DFT results

We ran DFT-r2SCAN on a (311)-oriented surface of MgZrGa2 (P4/mmm, No. 123) and found that its surface energy σ is 1.33 J/m^2.
When a (310)-oriented surface of Sc3CdN (Pm-3m, No. 221) is calculated with DFT-r2SCAN, the surface energy σ is 1.79 J/m^2.
We ran DFT-r2SCAN on a (0001)-oriented surface of Nd2Au2Zn15 (R-3m, No. 166) and found that its surface energy σ is 1.09 J/m^2.
We ran DFT-r2SCAN on a (0001)-oriented surface of CuAlP2S6 (R3, No. 146) and found that its surface energy σ is 0.05 J/m^2.
We ran DFT-r2SCAN on a (121)-oriented surface of K3Au4 (Immm, No. 71) and found that its surface energy σ is 0.31 J/m^2.
When a (111)-oriented surface of Fe3Co (P4/mmm, No. 123) is calculated with DFT-r2SCAN, the surface energy σ is 2.65 J/m^2.
We ran DFT-r2SCAN on the (010) surface of RbNbO3 (P-1) (remark: perhaps lowered by a distortion) and found that its surface energy σ is 0.81 J/m^2.
We ran DFT-r2SCAN on a (100)-oriented surface of K2CdO2 (Pbcn, No. 60) and found that its surface energy σ is 0.41 J/m^2.
We ran DFT-r2SCAN on a (11-20)-oriented surface of Zr6NiGa2 (P-62m, No. 189) and found that its surface energy σ is 1.73 J/m^2.
When a (221)-oriented surface of Fe3Co5 (Cmmm, No. 65) is calculated with DFT-r2SCAN, the surface energy σ is 2.55 J/m^2.
We ran r²SCAN+rVV10 on the (30-1) surface of Ag2Ga2SeS3 (C2) and found that its surface energy σ is 0.61 J/m^2.
We ran DFT-r2SCAN on a (130)-oriented surface of Ti3CuO (Cmcm, No. 63) and found that its surface energy σ is 1.86 J/m^2.
When a (120)-oriented surface of Zr5Rh2In4 (Pbam, No. 55) is calculated with DFT-r2SCAN, the surface energy σ is 1.62 J/m^2.
We ran DFT-r2SCAN on the (201) surface of YVO3 (Pnma) (remark: may be polar) and found that its surface energy σ is 1.60 J/m^2.
When the (10-11) surface of Y3In (P63/mmc) is calculated with DFT-r2SCAN, the surface energy σ is 1.10 J/m^2.
We ran r²SCAN+rVV10 on a (010)-oriented surface of HoAu3(NO2)4(NO3)16 (P-1, No. 2) and found that its surface energy σ is 0.24 J/m^2.